First-principles data

gas-phase reaction AlH2(EtCp) → AlH2(CH3) + cyclo[C(CH2)CHCHCHCH] / RPBE//PBE0-D3(BJ) (remark: not checked against measurements) / ΔH$_{rxn}$ at 298 K: 109.0 kJ/mol
the gas-phase reaction LaMe3 + NH3 → LaMe2(NH2) + CH4 / r2SCAN-D4//PBE0-D3(BJ) (remark: not checked against measurements) / heat of reaction at 298 K (ΔH, negative if exothermic): -119.2 kJ/mol
reaction of RhCl(CO)$_{2}$ with H$_{2}$O$_{2}$ to form Rh(OOH)(CO)$_{2}$ and HCl in the gas phase / CCSD(T)//ωB97X-D3(BJ) (remark: the same calculation in ωB97M-V missed its lab check on transition metals' reaction enthalpies) / heat of reaction ΔH at 298 K: 7.9 kJ/mol
reaction of B(CH$_{3}$)$_{3}$ with HCOOH to form B(CH$_{3}$)$_{2}$(OCHO) and CH$_{4}$ in the gas phase / ωB97M-V//ωB97X-D3(BJ) / heat of reaction ΔH at 298 K: -110.1 kJ/mol / Gibbs free energy of the products relative to the reactants at 100 °C and 1 bar: -102.8 kJ/mol / Gibbs free energy of the products relative to the reactants at 200 °C and 1 bar: -101.1 kJ/mol / Gibbs free energy of the products relative to the reactants at 300 °C and 1 bar: -99.4 kJ/mol / Gibbs free energy of the products relative to the reactants at 400 °C and 1 bar: -97.8 kJ/mol
gas-phase reaction Sb(OEt)3 + NH3 → Sb(NH2)(OEt)2 + EtOH / ωB97M-V//PBE0-D3(BJ) (remark: not checked against measurements) / heat of reaction at 298 K (ΔH, negative if exothermic): 34.7 kJ/mol / reaction free energy at 298 K and 1 bar: 26 kJ/mol / reaction free energy at 500 K and 1 bar: 17 kJ/mol / reaction free energy at 700 K and 1 bar: 8 kJ/mol
the gas-phase reaction Al(acac)Cl2 → Al(CH3)Cl2 + CH3C(O)CHCO, acac: acetylacetonate / RPBE//PBE0-D3(BJ) (remark: not checked against measurements) / ΔH$_{rxn}$ at 298 K: 280.5 kJ/mol
gas-phase reaction Zr(N(CH3)2)4 + SiH(NH2)3 → ZrH(N(CH3)2)3 + Si(NH2)3(N(CH3)2), second reactant: a molecular model of a hydride on nitride; surface modeled: silicon nitride / PBE0-D3(BJ)//ωB97X-D3(BJ) (remark: not checked against measurements) / heat of reaction ΔH at 298 K: 25.9 kJ/mol
gas-phase reaction SiF3CH3 → SiF2CH2 + HF / optB88-vdW//PBE0-D3(BJ) (remark: not checked against measurements) / ΔH$_{rxn}$ at 298 K: 416.6 kJ/mol
gas-phase reaction Si(OEt)4 + HF → SiF(OEt)3 + EtOH / r2SCAN-D4//PBE0-D3(BJ) (remark: not checked against measurements) / heat of reaction at 298 K (ΔH, negative if exothermic): -37.4 kJ/mol
gas-phase reaction Al(CH3CH(CH2)CH3)2Cp → AlH(CH3CH(CH2)CH3)Cp + CH3C(CH2)CH3 / ωB97M-V//PBE0-D3(BJ) (remark: this method missed its lab check) / ΔH$_{rxn}$ at 298 K: 105.3 kJ/mol
the gas-phase reaction Ir(Me-amd)(C2H4)2 + H2 → IrH(C2H4)2 + HMe-amd, Me-amd: N,N'-dimethylacetamidinato / PBE0-D3(BJ) (remark: not checked against measurements) / heat of reaction at 298 K (ΔH, negative if exothermic): 103.6 kJ/mol / ΔS$_{rxn}$ at 298 K and 1 bar: 74 J/(mol K)
the gas-phase reaction Ni(acac)2 + H2O → Ni(OH)(acac) + Hacac, acac: acetylacetonato / CCSD(T)//PBE0-D3(BJ) (remark: not checked against measurements; a ground state's spin is unsure) / heat of reaction at 298 K (ΔH, negative if exothermic): 130.4 kJ/mol
gas-phase reaction GaH2F → GaH + HF / r2SCAN-D4//PBE0-D3(BJ) (remark: not checked against measurements) / heat of reaction at 298 K (ΔH, negative if exothermic): 177.9 kJ/mol
gas-phase reaction cyclo[CH2CH2CH2CH2CH2CH2CH2CH2] → cyclo[CH2CH2CH2CH2CH2CH2CHCH] + H2 / CCSD(T)//PBE0-D3(BJ) (remark: not checked against measurements) / ΔH$_{rxn}$ at 298 K: 117.5 kJ/mol
gas-phase reaction TeH(NEtMe) → TeH(NHMe) + C2H4 / ωB97M-V//PBE0-D3(BJ) (remark: not checked against measurements) / heat of reaction at 298 K (ΔH, negative if exothermic): 80.8 kJ/mol / reaction free energy at 298 K and 1 bar: 32 kJ/mol / reaction free energy at 500 K and 1 bar: -1 kJ/mol / reaction free energy at 700 K and 1 bar: -34 kJ/mol
the gas-phase abstraction Rh(acac)3 + OH → Rh(CH3C(O)CHC(CH2)O)(acac)2 + H2O, acac: acetylacetonate / PW6B95-D3(BJ)//ωB97X-D3(BJ) (remark: the same calculation in ωB97M-V missed its lab check on transition metals' reaction enthalpies) / heat of reaction ΔH at 298 K: -97.3 kJ/mol
the gas-phase reaction GeF4 + H2S → GeF3(SH) + HF / r2SCAN-D4//PBE0-D3(BJ) (remark: not checked against measurements) / heat of reaction at 298 K (ΔH, negative if exothermic): 3.4 kJ/mol
the gas-phase reaction HfCl3(NEt2) → HfHCl3 + EtN=CHMe / ωB97M(2)//PBE0-D3(BJ) (remark: not checked against measurements) / heat of reaction at 298 K (ΔH, negative if exothermic): 217.7 kJ/mol
gas-phase reaction Al(CH3CH(CH2)CH3)2(CH2CHCH2) → Al(CH3CH(CH2)CH3)2 + CH2CHCH2 / r2SCAN-D4//PBE0-D3(BJ) (remark: not checked against measurements) / ΔH$_{rxn}$ at 298 K: 266.2 kJ/mol
gas-phase reaction Al(CH3CH(CH2)CH3)2(iPr-amd) → Al(CH3CH(CH2)CH3)(iPr-amd)(CH3) + CH3CHCH2, iPr-amd: N,N'-diisopropylacetamidinate / rev-vdW-DF2//PBE0-D3(BJ) (remark: not checked against measurements) / ΔH$_{rxn}$ at 298 K: 75.9 kJ/mol
the gas-phase oxidative addition Ir(C2H4)Cp + NH3 → IrH(C2H4)(NH2)Cp / PBE0-D3(BJ)//ωB97X-D3(BJ) (remark: the same calculation in ωB97M-V missed its lab check on transition metals' reaction enthalpies) / heat of reaction ΔH at 298 K: -70.7 kJ/mol
the gas-phase protolysis Rh(cod)Cp + CH3OH → Rh(CH3O)(cod) + CpH, cod: 1,5-cyclooctadiene / PW6B95-D3(BJ)//ωB97X-D3(BJ) (remark: the same calculation in ωB97M-V missed its lab check on transition metals' reaction enthalpies) / heat of reaction ΔH at 298 K: 159.5 kJ/mol
gas-phase reaction GeH3(nPr) → GeH4 + propene / PBE0-D3(BJ) (remark: not checked against measurements) / heat of reaction at 298 K (ΔH, negative if exothermic): 110.0 kJ/mol / ΔS$_{rxn}$ at 298 K and 1 bar: 141 J/(mol K)
gas-phase reaction AlH2(OiPr) → AlH3 + Me2CO / r2SCAN-D4//PBE0-D3(BJ) (remark: not checked against measurements) / heat of reaction at 298 K (ΔH, negative if exothermic): 188.0 kJ/mol